Calculated properties

When LaSr<sub>4</sub> [#166] is calculated with DFT-PBEsol, the density of states N(E) averaged over approximately E<sub>F</sub> ± 0.2 eV is 1.283 states/eV per atom, the Hill-averaged shear modulus G<sub>H</sub> is 9.73 GPa, the Hill-averaged Young's modulus is 24.20 GPa, the C<sub>11</sub> is 34.25 GPa, the C<sub>12</sub> is 8.75 GPa and the C<sub>13</sub> is 4.11 GPa.
When Ca<sub>2</sub>ZnPtN [#123] is calculated with DFT (r2SCAN), the density of states N(E) averaged over approximately E<sub>F</sub> ± 0.2 eV is 0.421 states/eV per atom, the Hill-averaged shear modulus G<sub>H</sub> is 41.86 GPa, the Hill-averaged Young's modulus is 107.1 GPa, the C<sub>11</sub> is 140.6 GPa, the C<sub>12</sub> is 34.78 GPa and the C<sub>13</sub> is 52.70 GPa.
When Zr2MgIn [I4/mmm] is calculated with DFT-PBEsol, the density of states N(E) averaged over approximately E<sub>F</sub> ± 0.2 eV is 0.919 states/eV per atom, the average electron speed at the Fermi level is 3.852 10⁵ m/s, the Hill-averaged shear modulus G<sub>H</sub> is 37.40 GPa, the Hill-averaged Young's modulus is 98.30 GPa, the C<sub>11</sub> is 130.1 GPa and the C<sub>12</sub> is 62.27 GPa.
We ran hybrid DFT (HSE06) on ordered Hf<sub>0.5</sub>Ti<sub>0.5</sub>GeSi [#5] and found that its density of states N(E) averaged over approximately E<sub>F</sub> ± 0.2 eV is 0.290 states/eV per atom.
We ran MS0 on Ti<sub>2</sub>Bi [#139] (ε<sub>biax</sub> = +3% in the (100) plane) and found that its density of states N(E) averaged over approximately E<sub>F</sub> ± 0.2 eV is 1.077 states/eV per atom.
When KNi2Se2 [I4/mmm] (at 12 GPa) is calculated with DFT-PBEsol, the density of states N(E) averaged over approximately E<sub>F</sub> ± 0.2 eV is 0.912 states/eV per atom, the direction-averaged Drude plasma frequency is 3.650 eV, the intraband plasma frequency ω<sub>p</sub> (E ∥ ab) is 3.941 eV, the c-axis unscreened plasma energy is 2.985 eV, the ⟨ρλ⟩ (orientational average) is 12.11 10⁻¹⁶ Ω m² and the ρλ figure of merit for basal-plane transport is 9.859 10⁻¹⁶ Ω m².
When CaVNiAs<sub>2</sub> [#119] is calculated with N12, the density of states N(E) averaged over approximately E<sub>F</sub> ± 0.2 eV is 0.621 states/eV per atom, the spin polarisation in the vicinity of the Fermi level is 36.02 % and the max. atomic spin moment m<sub>s</sub> is 0.698 Bohr magnetons.
We ran DFT (r2SCAN) on HfIrAl [#216] and found that its density of states N(E) averaged over approximately E<sub>F</sub> ± 0.2 eV is 1.729 states/eV per atom and its average electron speed at the Fermi level is 1.958 10⁵ m/s.
We ran DFT (LDA) on Pt3Cu [I4/mmm] (on the lattice of Co3Cu) and found that its density of states N(E) averaged over approximately E<sub>F</sub> ± 0.2 eV is 0.825 states/eV per atom and its average electron speed at the Fermi level is 3.686 10⁵ m/s.
We ran r2SCAN+SOC on BaAgAl [#129] (fixed BaAgSn cell) and found that its density of states N(E) averaged over approximately E<sub>F</sub> ± 0.2 eV is 1.011 states/eV per atom.
When YRhAuCu [#47] (fixed YRhAuAg cell) is calculated with hybrid DFT (HSE06), the density of states N(E) averaged over approximately E<sub>F</sub> ± 0.2 eV is 0.108 states/eV per atom.
When RbLiHgF<sub>6</sub> [#149] is calculated with DFT (LDA), the density of states N(E) averaged over approximately E<sub>F</sub> ± 0.2 eV is 1.090 states/eV per atom.
When ZrTiGe [#139] is calculated with hybrid DFT (HSE06), the density of states N(E) averaged over approximately E<sub>F</sub> ± 0.2 eV is 0.772 states/eV per atom.
We ran DFT-PBEsol on NbTi<sub>2</sub> [#227] (fixed NbV<sub>2</sub> cell) and found that its density of states N(E) averaged over approximately E<sub>F</sub> ± 0.2 eV is 1.611 states/eV per atom, its direction-averaged Drude plasma frequency is 3.490 eV and its ⟨ρλ⟩ (orientational average) is 11.05 10⁻¹⁶ Ω m².
We ran hybrid DFT (HSE06) on nickel digermanide (NiGe<sub>2</sub>) [#58] (fixed PtGe<sub>2</sub> cell) and found that its density of states N(E) averaged over approximately E<sub>F</sub> ± 0.2 eV is 0.366 states/eV per atom.
We ran DFT (r2SCAN) on YScRuAg [P4mm] and found that its density of states N(E) averaged over approximately E<sub>F</sub> ± 0.2 eV is 0.552 states/eV per atom, its average electron speed at the Fermi level is 4.770 10⁵ m/s, its direction-averaged Drude plasma frequency is 4.774 eV, its intraband plasma frequency ω<sub>p</sub> (E ∥ ab) is 4.108 eV, its c-axis unscreened plasma energy is 5.884 eV and its ⟨ρλ⟩ (orientational average) is 13.04 10⁻¹⁶ Ω m².